Relaxed structures from a DFT study of interstitial O near the interface of monoclinic HfO2(001) on amorphous SiO2

They can include metastable forms and reference structures, such as a clean host or a free molecule. Learned potentials proposed many of the starting structures, and made any amorphous part.

A periodic cell (Hf50O179Si39, net moment 2 μB), relaxed in r2SCAN:
268
Lattice="11.4649 0 0 0.1224 11.5557 0 0 0 26.6217" pbc="T T T"
O 10.542 1.862 0.102
O 0.582 4.089 0.106
O 7.98 8.878 0.109
O 3.483 11.303 0.071
O 6.16 4.033 0.173
O 6.91 6.326 0.194
O 1.199 6.741 0.211
O 2.905 8.613 0.161
O 2.819 2.259 0.536
O 9.666 5.35 0.461
O 0.614 9.335 0.522
O 7.444 0.187 0.724
Hf 5.674 11.297 0.726
Hf 10.001 9.049 0.97
Hf 0.802 2.24 1.246
Hf 7.773 4.631 1.209
Hf 3.343 6.71 1.152
Hf 9.127 0.831 1.399
Hf 4.668 3.138 1.448
Hf 0.107 5.591 1.602
O 5.271 6.674 1.605
Hf 6.901 7.837 1.644
Hf 2.434 10.104 1.574
O 8.297 2.74 1.727
O 3.43 4.735 1.72
O 1.221 0.32 1.779
O 5.803 9.549 1.787
O 10.636 7.373 2.004
O 5.478 1.436 2.396
O 10.139 10.707 2.402
O 0.902 3.775 2.583
O 7.857 6.106 2.628
O 3.291 8.368 2.631
O 10.825 1.756 2.734
O 6.26 4.055 2.746
O 8.606 8.673 2.695
O 3.948 10.964 2.727
O 1.742 6.299 2.77
O 8.213 0.637 3.31
O 3.573 2.833 3.295
O 10.377 5.15 3.259
O 1.27 9.753 3.285
Hf 7.148 2.342 3.648
Hf 0.226 0.012 3.657
Hf 2.615 4.59 3.719
Hf 9.501 7.002 3.743
O 6.143 7.692 3.686
Hf 4.912 9.306 3.737
Hf 4.015 1.007 4.055
Hf 8.686 10.331 4.07
Hf 10.867 3.356 4.168
Hf 6.322 5.711 4.168
Hf 1.797 7.952 4.163
O 1.962 0.778 4.404
O 4.313 5.456 4.413
O 6.668 10.193 4.368
O 8.858 3.099 4.47
O 11.259 7.574 4.567
O 5.902 1.346 5.04
O 10.575 10.56 5.045
O 1.329 3.626 5.121
O 8.256 5.95 5.18
O 3.687 8.244 5.174
O 11.166 1.477 5.327
O 6.604 3.805 5.345
O 4.396 10.715 5.327
O 2.059 6.078 5.399
O 8.964 8.418 5.356
O 3.62 2.003 5.932
O 1.39 8.979 5.934
O 8.311 11.274 5.937
O 10.514 4.374 5.977
O 5.965 6.525 6.099
Hf 1.614 1.735 6.287
Hf 8.484 4.081 6.338
Hf 10.863 8.636 6.339
Hf 6.31 10.984 6.278
Hf 3.937 6.363 6.372
Hf 9.925 0.426 6.707
Hf 5.342 2.756 6.704
Hf 3.142 9.66 6.746
Hf 0.787 5.068 6.795
Hf 7.711 7.348 6.782
O 6.692 9.115 7.037
O 2.152 11.441 7.034
O 8.971 2.24 7.1
O 4.335 4.511 7.091
O 11.326 6.864 7.227
O 6.236 1.051 7.65
O 10.902 10.281 7.646
O 1.669 3.352 7.716
O 8.598 5.652 7.796
O 4.023 7.954 7.769
O 0.119 1.296 7.941
O 4.798 10.533 7.921
O 7.022 3.641 7.971
O 2.46 5.927 8.031
O 9.361 8.207 8.01
O 8.862 0.104 8.522
O 4.318 2.446 8.545
O 2.035 9.308 8.509
O 11.181 4.723 8.634
O 6.703 7.059 8.691
Hf 7.931 1.886 8.887
Hf 5.684 8.818 8.928
Hf 1.11 11.119 8.873
Hf 3.338 4.21 8.963
Hf 10.246 6.53 9.063
Hf 4.726 0.606 9.276
Hf 9.406 9.839 9.346
Hf 0.182 2.9 9.369
Hf 7.122 5.219 9.433
Hf 2.517 7.562 9.45
O 2.726 0.267 9.655
O 7.407 9.576 9.679
O 5.109 4.915 9.829
O 9.653 2.461 9.851
O 0.549 7.116 9.912
O 6.615 0.849 10.241
O 11.288 10.133 10.203
O 2.049 3.18 10.299
O 8.986 5.409 10.426
O 4.455 7.745 10.385
O 0.477 1 10.538
O 7.351 3.306 10.521
O 5.154 10.241 10.5
O 2.846 5.61 10.627
O 9.706 7.947 10.697
O 4.339 1.615 11.069
O 2.136 8.852 11.103
O 8.989 10.958 11.128
O 11.275 3.864 11.259
Hf 2.333 1.212 11.523
O 6.727 6.107 11.503
Hf 9.237 3.634 11.589
Hf 4.724 5.927 11.618
Hf 7.077 10.47 11.581
Hf 0.138 8.27 11.695
Hf 6.152 2.201 11.782
Hf 10.77 11.542 11.826
Hf 3.881 9.471 11.895
Hf 1.579 4.593 12.023
Hf 8.43 7.026 12.338
O 7.528 8.75 12.315
O 3.049 11.149 12.347
O 5.021 3.854 12.472
O 1.483 6.897 12.568
O 11.016 9.844 12.71
O 9.655 1.661 12.79
O 2.555 2.889 12.84
O 7.228 0.673 12.869
O 7.623 3.079 13.039
O 4.037 7.714 12.992
O 0.712 0.665 13.137
O 9.38 4.928 13.101
O 10.496 7.075 13.125
O 5.485 10.506 13.077
O 3.305 5.398 13.261
Si 4.015 3.096 13.532
O 4.794 1.592 13.602
Si 8.264 1.712 13.64
O 0.507 4.792 13.647
Si 2.74 6.892 13.581
Si 10.62 5.603 13.916
Si 5.051 0.042 14.234
O 1.625 9.833 14.248
O 8.066 6.935 14.313
Si 0.853 11.297 14.456
O 3.901 3.521 15.041
O 2.334 7.413 15.062
O 3.953 11.006 15.075
O 10.814 11.033 15.058
O 8.214 1.689 15.264
O 6.154 0.252 15.384
O 10.464 5.468 15.52
Si 1.62 8.801 15.514
O 8.964 9.115 15.506
O 1.556 0.431 15.692
Si 8.199 7.678 15.72
O 11.527 8.62 15.882
Si 10.36 9.759 15.971
Si 6.902 1.396 16.229
O 6.734 7.908 16.342
Si 2.92 11.124 16.297
O 6.007 2.751 16.427
Si 4.612 3.599 16.475
O 2.422 9.612 16.682
O 4.771 5.181 16.752
O 8.959 6.885 16.944
Si 10.228 5.895 17.054
O 3.533 2.987 17.5
O 10.251 10.265 17.486
O 3.449 0.329 17.552
O 11.514 6.686 17.64
O 4.538 7.744 17.581
O 7.225 0.787 17.691
Si 6.054 8.334 17.729
Si 4.137 6.19 17.86
O 6.308 9.917 17.859
O 2.546 6.05 17.982
O 10.03 4.66 18.127
Si 3.097 1.7 18.355
O 1.52 1.697 18.67
Si 7.045 11.086 18.703
Si 1.175 6.399 18.752
O 6.609 7.672 19.117
Si 10.083 10.555 19.051
O 4.83 5.717 19.24
O 8.483 10.669 19.348
O 10.763 0.35 19.409
Si 10.713 4.363 19.599
O 3.998 1.751 19.677
O 0.665 5.153 19.651
O 1.376 7.696 19.678
Si 0.394 1.458 19.815
O 11.011 2.82 19.935
O 10.776 9.366 19.918
O 5.977 11.409 19.87
Si 6.071 6.42 19.991
O 7.282 5.377 20.174
Si 0.757 8.918 20.511
O 1.842 10.133 20.454
Si 4.844 0.816 20.677
O 9.755 4.875 20.798
O 1.189 1.013 21.179
Si 8.284 5.052 21.404
O 3.698 0.022 21.545
O 5.85 1.756 21.506
O 5.465 6.821 21.45
Si 2.218 11.26 21.574
O 5.183 4.21 22.037
O 7.738 3.669 22.109
O 0.579 8.504 22.073
Si 6.257 3.039 22.376
O 8.262 6.337 22.413
Si 5.074 5.737 22.588
O 1.752 10.642 23.023
O 3.638 5.946 23.248
Si 0.79 9.365 23.426
O 6.129 5.857 23.806
Si 7.511 6.665 23.83
O 6.141 2.471 23.904
O 10.824 9.851 23.977
O 7.216 8.201 24.219
O 10.17 0.749 24.326
O 11.332 3.033 24.437
O 1.894 4.652 24.491
O 8.319 10.467 24.505
O 3.625 1.457 24.63
O 1.399 8.445 24.612
Si 3.376 5.23 24.689
O 10.966 5.595 24.78
Si 9.848 10.814 24.81
Si 4.912 2.45 24.935
O 8.436 5.977 24.945
O 4.284 3.919 24.96
Si 0.476 4.377 25.111
Si 11.146 1.647 25.203
Si 7.33 9.432 25.285
O 1.174 1.068 25.647
Si 9.817 6.259 25.692
O 5.976 10.195 25.696
O 3.637 6.22 25.891
Si 2.797 1.082 25.974
O 10.199 7.777 25.986
Si 1.407 8.239 26.21
O 5.314 1.858 26.421
O 10.002 10.817 26.43

A periodic cell (Hf50O179Si39, charge -2), relaxed in r2SCAN:
268
Lattice="11.4649 0 0 0.1224 11.5557 0 0 0 26.6217" pbc="T T T"
O 3.457 11.314 0.046
O 10.531 1.887 0.135
O 0.726 4.067 0.082
O 2.888 8.656 0.097
O 7.966 9.098 0.147
O 6.137 4.154 0.318
O 7.973 6.528 0.304
O 1.197 6.776 0.271
O 2.832 2.277 0.535
O 0.591 9.344 0.506
O 7.455 0.313 0.617
O 9.772 5.047 0.556
Hf 5.712 11.338 0.66
Hf 9.979 9.024 0.946
Hf 3.417 6.743 1.039
O 5.311 6.993 0.975
Hf 0.829 2.259 1.232
Hf 7.745 4.633 1.25
Hf 9.123 0.85 1.407
Hf 4.764 3.183 1.393
Hf 6.949 7.812 1.541
Hf 2.432 10.113 1.536
Hf 0.101 5.563 1.557
O 1.217 0.321 1.774
O 8.318 2.729 1.839
O 3.573 4.831 1.768
O 5.9 9.66 1.816
O 10.614 7.333 2.008
O 5.502 1.444 2.382
O 10.139 10.728 2.416
O 0.917 3.783 2.575
O 3.288 8.377 2.581
O 7.793 6.081 2.732
O 8.627 8.665 2.728
O 3.915 10.971 2.727
O 10.847 1.763 2.757
O 6.252 4.037 2.848
O 1.74 6.289 2.806
O 8.158 0.579 3.296
O 3.547 2.828 3.272
O 10.405 5.147 3.317
O 1.263 9.744 3.268
O 5.981 7.576 3.52
Hf 0.228 0.002 3.634
Hf 7.172 2.329 3.647
Hf 2.642 4.604 3.686
Hf 9.509 6.979 3.728
Hf 4.932 9.303 3.655
Hf 4.019 1.027 4.01
Hf 1.808 7.943 4.116
Hf 8.7 10.306 4.059
Hf 10.882 3.358 4.16
Hf 6.346 5.691 4.224
O 1.966 0.772 4.413
O 6.692 10.068 4.432
O 8.878 3.062 4.532
O 4.325 5.412 4.487
O 11.264 7.586 4.571
O 5.896 1.32 5.045
O 1.334 3.624 5.123
O 10.577 10.543 5.053
O 8.27 5.934 5.242
O 3.684 8.23 5.154
O 11.172 1.459 5.346
O 4.407 10.701 5.318
O 6.625 3.785 5.412
O 2.061 6.08 5.427
O 8.972 8.397 5.388
O 3.626 2.02 5.926
O 1.401 8.984 5.927
O 8.312 11.296 5.934
O 10.531 4.357 6.013
O 5.974 6.589 6.111
Hf 1.624 1.73 6.263
Hf 10.885 8.627 6.322
Hf 6.309 10.97 6.258
Hf 8.508 4.064 6.359
Hf 3.94 6.363 6.362
Hf 9.93 0.412 6.694
Hf 5.344 2.74 6.701
Hf 3.155 9.653 6.706
Hf 0.802 5.059 6.781
Hf 7.738 7.345 6.803
O 2.168 11.44 7.043
O 8.999 2.229 7.147
O 4.371 4.521 7.133
O 6.732 9.124 7.093
O 11.333 6.855 7.241
O 6.246 1.05 7.665
O 1.682 3.355 7.725
O 10.91 10.28 7.653
O 8.612 5.648 7.841
O 4.033 7.966 7.772
O 4.806 10.533 7.923
O 0.134 1.293 7.955
O 7.044 3.632 8.012
O 2.473 5.929 8.049
O 9.378 8.199 8.04
O 8.861 0.085 8.533
O 2.038 9.299 8.504
O 4.313 2.431 8.555
O 11.192 4.715 8.659
O 6.7 7.045 8.72
Hf 7.942 1.873 8.894
Hf 5.695 8.815 8.92
Hf 1.123 11.109 8.856
Hf 3.348 4.206 8.957
Hf 10.263 6.519 9.064
Hf 4.742 0.597 9.269
Hf 9.414 9.835 9.342
Hf 0.194 2.889 9.362
Hf 7.135 5.208 9.442
Hf 2.526 7.565 9.432
O 2.742 0.245 9.671
O 7.421 9.553 9.715
O 9.667 2.441 9.885
O 5.119 4.896 9.859
O 0.562 7.119 9.922
O 11.291 10.124 10.209
O 6.622 0.834 10.259
O 2.053 3.166 10.307
O 4.45 7.733 10.397
O 0.491 0.988 10.543
O 7.364 3.295 10.546
O 8.99 5.407 10.465
O 5.165 10.23 10.508
O 2.848 5.595 10.638
O 9.717 7.933 10.721
O 4.35 1.612 11.077
O 2.139 8.864 11.105
O 8.995 10.957 11.143
O 11.285 3.858 11.277
Hf 2.347 1.2 11.511
O 6.729 6.109 11.53
Hf 9.248 3.627 11.598
Hf 4.728 5.925 11.615
Hf 7.089 10.453 11.589
Hf 0.148 8.273 11.691
Hf 6.162 2.192 11.786
Hf 10.776 11.54 11.818
Hf 3.88 9.469 11.89
Hf 1.589 4.581 12.016
Hf 8.447 7.013 12.328
O 7.56 8.746 12.348
O 3.065 11.15 12.375
O 5.029 3.841 12.496
O 1.49 6.907 12.572
O 11.034 9.85 12.719
O 9.663 1.647 12.818
O 2.556 2.878 12.839
O 7.23 0.664 12.887
O 4.036 7.732 13.014
O 0.714 0.663 13.142
O 7.628 3.073 13.058
O 9.403 4.911 13.125
O 10.508 7.072 13.141
O 5.495 10.486 13.091
O 3.316 5.404 13.269
Si 4.014 3.073 13.53
O 4.793 1.573 13.613
Si 2.744 6.895 13.583
Si 8.267 1.704 13.652
O 0.535 4.798 13.662
Si 10.642 5.6 13.922
Si 5.049 0.025 14.235
O 8.072 6.912 14.316
O 1.626 9.825 14.259
Si 0.848 11.287 14.448
O 3.867 3.48 15.044
O 2.331 7.406 15.073
O 3.956 10.99 15.088
O 10.812 11.027 15.066
O 8.205 1.684 15.281
O 6.145 0.242 15.396
O 10.487 5.472 15.531
Si 1.621 8.794 15.522
O 8.967 9.1 15.514
O 1.55 0.423 15.689
Si 8.195 7.663 15.712
O 11.529 8.618 15.898
Si 10.358 9.754 15.975
Si 6.887 1.393 16.234
O 6.728 7.915 16.326
Si 2.913 11.12 16.297
O 5.988 2.749 16.43
Si 4.588 3.592 16.467
O 4.731 5.183 16.707
O 2.417 9.61 16.693
O 8.937 6.863 16.945
Si 10.22 5.891 17.059
O 3.519 2.994 17.513
O 10.237 10.274 17.486
O 3.435 0.335 17.552
O 4.524 7.743 17.554
O 7.204 0.788 17.701
O 11.481 6.703 17.666
Si 6.044 8.326 17.715
Si 4.112 6.191 17.827
O 6.298 9.909 17.864
O 2.519 6.064 17.962
O 10.034 4.645 18.121
Si 3.083 1.701 18.362
O 1.506 1.7 18.678
Si 7.029 11.082 18.709
Si 1.16 6.408 18.758
O 6.593 7.646 19.09
Si 10.073 10.56 19.053
O 4.81 5.694 19.19
O 8.472 10.67 19.347
O 10.748 0.36 19.412
Si 10.701 4.368 19.607
O 3.988 1.748 19.678
O 0.657 5.157 19.652
O 1.374 7.705 19.679
Si 0.384 1.461 19.83
O 11.006 2.826 19.949
O 10.772 9.37 19.906
O 5.961 11.403 19.874
Si 6.046 6.39 19.963
O 7.249 5.333 20.115
Si 0.75 8.925 20.517
O 1.833 10.142 20.451
Si 4.836 0.821 20.687
O 9.726 4.896 20.777
O 1.181 1.01 21.186
Si 8.243 5.066 21.376
O 5.414 6.819 21.393
O 3.69 0.022 21.545
O 5.848 1.77 21.49
Si 2.209 11.255 21.59
O 5.194 4.233 22.003
O 7.73 3.675 22.089
O 0.558 8.509 22.067
O 8.147 6.391 22.308
Si 6.246 3.057 22.374
Si 5.037 5.758 22.567
O 1.748 10.622 23.022
O 3.563 5.908 23.144
Si 0.762 9.356 23.437
O 6.061 5.948 23.788
Si 7.524 6.626 23.823
O 6.095 2.494 23.888
O 10.808 9.879 23.96
O 10.173 0.776 24.334
O 1.736 4.671 24.334
O 7.319 8.157 24.307
O 11.197 3.104 24.471
O 8.322 10.501 24.464
O 3.557 1.464 24.571
Si 3.229 5.197 24.582
O 1.349 8.418 24.604
O 8.483 5.737 24.72
Si 9.845 10.845 24.818
Si 4.845 2.453 24.907
O 4.191 3.919 24.887
O 10.866 5.686 25.047
Si 0.372 4.454 25.135
Si 11.111 1.708 25.225
Si 7.349 9.476 25.282
O 5.963 10.226 25.619
O 1.155 1.142 25.651
O 3.441 6.204 25.766
Si 9.482 6.215 25.937
Si 2.793 1.113 25.967
O 10.07 7.748 26.046
Si 1.383 8.237 26.211
O 5.238 1.821 26.36
O 10.017 10.834 26.428

A periodic cell (Hf50O179Si39, charge +1, net moment 1 μB), relaxed in r2SCAN:
268
Lattice="11.4649 0 0 0.1224 11.5557 0 0 0 26.6217" pbc="T T T"
O 10.515 1.85 0.123
O 0.551 4.106 0.086
O 6.116 6.753 0.054
O 2.839 8.636 0.1
O 7.992 8.881 0.114
O 3.466 11.332 0.097
O 1.139 6.777 0.232
O 6.185 4.196 0.331
O 2.808 2.308 0.536
O 9.638 5.317 0.486
O 0.575 9.358 0.506
O 7.459 0.242 0.65
Hf 5.689 11.391 0.713
O 5.187 7.182 0.908
Hf 10.017 9.044 0.978
Hf 3.099 6.714 1.095
Hf 0.798 2.225 1.242
Hf 7.804 4.473 1.268
Hf 9.141 0.777 1.41
Hf 4.747 3.18 1.409
Hf 11.489 5.541 1.611
Hf 2.421 10.11 1.554
Hf 6.942 7.997 1.699
O 1.211 0.311 1.786
O 8.332 2.672 1.82
O 3.648 4.893 1.801
O 5.899 9.691 1.891
O 10.602 7.35 2.016
O 5.479 1.437 2.381
O 10.14 10.672 2.411
O 7.756 6.157 2.465
O 0.892 3.775 2.57
O 3.277 8.319 2.572
O 8.598 8.668 2.743
O 10.829 1.726 2.753
O 6.316 4.003 2.84
O 1.685 6.259 2.755
O 3.897 10.935 2.767
O 3.542 2.832 3.243
O 10.281 5.088 3.228
O 8.156 0.55 3.297
O 1.26 9.725 3.271
O 5.904 7.547 3.47
Hf 7.152 2.279 3.716
Hf 2.624 4.582 3.73
Hf 0.347 11.546 3.676
Hf 9.492 6.968 3.753
Hf 4.864 9.319 3.753
Hf 3.986 1.028 4.05
Hf 8.674 10.311 4.129
Hf 10.864 3.318 4.19
Hf 6.317 5.667 4.199
Hf 1.774 7.934 4.164
O 1.951 0.761 4.418
O 8.863 3.016 4.524
O 4.323 5.361 4.493
O 6.664 10.006 4.468
O 11.238 7.526 4.572
O 5.876 1.296 5.047
O 1.321 3.612 5.116
O 8.223 5.918 5.126
O 10.56 10.543 5.059
O 3.658 8.233 5.16
O 11.163 1.459 5.349
O 4.385 10.706 5.347
O 6.611 3.766 5.403
O 2.061 6.063 5.396
O 8.963 8.374 5.382
O 3.607 2.026 5.912
O 1.369 8.963 5.921
O 8.285 11.29 5.941
O 10.503 4.378 5.963
O 5.955 6.58 6.059
Hf 1.606 1.717 6.312
Hf 6.281 10.943 6.321
Hf 8.484 4.038 6.376
Hf 3.927 6.338 6.396
Hf 10.854 8.605 6.37
Hf 9.914 0.405 6.739
Hf 5.326 2.733 6.741
Hf 0.778 5.048 6.811
Hf 7.702 7.33 6.814
Hf 3.121 9.638 6.763
O 2.151 11.427 7.049
O 8.984 2.225 7.148
O 4.373 4.517 7.148
O 6.72 9.107 7.107
O 11.328 6.845 7.244
O 6.217 1.027 7.67
O 1.659 3.332 7.721
O 10.889 10.255 7.655
O 8.582 5.635 7.781
O 4.012 7.936 7.773
O 4.784 10.501 7.94
O 0.11 1.268 7.959
O 7.022 3.606 8.011
O 2.449 5.9 8.041
O 9.356 8.176 8.037
O 8.836 0.067 8.532
O 2.01 9.278 8.509
O 4.283 2.415 8.552
O 11.16 4.691 8.629
O 6.674 7.019 8.693
Hf 7.919 1.857 8.93
Hf 1.097 11.094 8.899
Hf 3.328 4.194 8.996
Hf 5.671 8.791 8.964
Hf 10.235 6.5 9.091
Hf 4.708 0.582 9.308
Hf 0.166 2.877 9.393
Hf 9.386 9.811 9.38
Hf 7.104 5.19 9.464
Hf 2.5 7.54 9.476
O 2.712 0.234 9.678
O 7.395 9.526 9.73
O 9.643 2.42 9.883
O 5.098 4.873 9.872
O 0.535 7.082 9.932
O 11.269 10.113 10.215
O 6.597 0.826 10.267
O 2.032 3.161 10.312
O 8.975 5.368 10.415
O 4.439 7.718 10.401
O 5.14 10.219 10.524
O 0.466 0.977 10.554
O 7.341 3.278 10.553
O 2.836 5.59 10.646
O 9.694 7.914 10.724
O 4.322 1.603 11.084
O 2.121 8.829 11.113
O 8.973 10.942 11.146
O 11.26 3.849 11.271
Hf 2.315 1.195 11.549
O 6.718 6.092 11.524
Hf 9.222 3.606 11.617
Hf 7.064 10.449 11.62
Hf 4.711 5.901 11.654
Hf 0.12 8.242 11.722
Hf 6.135 2.179 11.817
Hf 10.756 11.526 11.848
Hf 3.865 9.453 11.921
Hf 1.56 4.578 12.052
Hf 8.413 7.011 12.389
O 7.524 8.74 12.368
O 3.034 11.129 12.363
O 5.008 3.838 12.503
O 1.468 6.87 12.583
O 11.003 9.822 12.718
O 9.644 1.647 12.809
O 7.219 0.653 12.893
O 2.541 2.874 12.858
O 4.016 7.693 13.014
O 0.709 0.653 13.146
O 7.611 3.058 13.068
O 9.358 4.924 13.105
O 5.467 10.492 13.099
O 10.484 7.061 13.166
O 3.287 5.38 13.288
O 4.778 1.574 13.621
Si 3.998 3.08 13.561
Si 2.718 6.875 13.609
Si 8.255 1.691 13.669
O 0.479 4.771 13.668
Si 10.593 5.581 13.948
Si 5.037 0.025 14.263
O 1.605 9.822 14.268
O 8.061 6.918 14.356
Si 0.845 11.293 14.473
O 10.793 11.041 15.045
O 3.879 3.503 15.069
O 2.296 7.402 15.082
O 3.935 10.994 15.098
O 8.21 1.664 15.29
O 6.144 0.236 15.405
O 10.414 5.416 15.544
Si 1.593 8.796 15.541
O 8.941 9.128 15.502
O 1.541 0.42 15.713
Si 8.205 7.684 15.753
O 11.5 8.641 15.919
Si 10.331 9.782 15.976
Si 6.892 1.381 16.252
Si 2.905 11.113 16.323
O 6.001 2.739 16.431
O 6.744 7.888 16.388
Si 4.608 3.585 16.496
O 2.409 9.599 16.703
O 4.783 5.165 16.768
O 9.006 6.926 16.972
Si 10.238 5.889 17.077
O 3.536 2.978 17.529
O 10.2 10.326 17.474
O 3.432 0.321 17.576
O 0.115 6.628 17.597
O 4.547 7.723 17.625
O 7.202 0.786 17.72
Si 6.057 8.332 17.766
Si 4.173 6.163 17.899
O 6.293 9.918 17.873
O 2.589 6 18.051
O 10.006 4.697 18.193
Si 3.08 1.693 18.377
O 1.5 1.699 18.681
Si 7.024 11.082 18.727
Si 1.198 6.38 18.761
Si 10.056 10.576 19.049
O 6.622 7.696 19.164
O 4.907 5.687 19.259
O 10.738 0.363 19.432
O 8.462 10.671 19.375
O 1.377 7.711 19.646
O 3.97 1.738 19.707
Si 10.71 4.382 19.651
O 0.659 5.174 19.694
Si 0.375 1.467 19.828
O 10.764 9.366 19.873
O 5.949 11.391 19.894
O 11.004 2.833 19.957
Si 6.101 6.438 20.035
O 7.335 5.437 20.275
Si 0.74 8.924 20.473
O 1.823 10.142 20.451
Si 4.819 0.8 20.699
O 9.783 4.873 20.886
O 1.172 1.019 21.192
O 5.833 1.741 21.523
Si 8.314 5.039 21.495
O 5.453 6.83 21.483
O 3.674 0.011 21.576
Si 2.191 11.261 21.579
O 5.188 4.206 22.04
O 0.532 8.5 22.033
O 7.738 3.643 22.145
Si 6.249 3.025 22.382
Si 5.045 5.727 22.593
O 8.311 6.265 22.588
O 1.696 10.635 23.021
O 3.591 5.899 23.228
Si 0.729 9.355 23.384
O 6.067 5.861 23.841
O 6.112 2.471 23.915
Si 7.452 6.651 23.915
O 10.761 9.819 23.96
O 7.169 8.206 24.243
O 10.158 0.724 24.334
O 11.246 3.012 24.442
O 1.798 4.614 24.419
O 8.276 10.479 24.513
O 3.574 1.454 24.611
Si 3.286 5.173 24.65
O 1.323 8.418 24.572
O 10.826 5.552 24.763
Si 9.815 10.798 24.804
Si 4.87 2.432 24.922
O 4.238 3.904 24.988
Si 0.391 4.364 25.084
Si 11.113 1.632 25.219
O 8.242 6.048 25.195
Si 7.299 9.444 25.292
O 1.152 1.098 25.689
Si 9.742 6.245 25.73
O 5.948 10.176 25.747
O 3.456 6.152 25.874
Si 2.788 1.112 25.987
O 10.2 7.749 26.005
Si 1.335 8.269 26.164
O 5.268 1.835 26.402
O 9.982 10.796 26.428
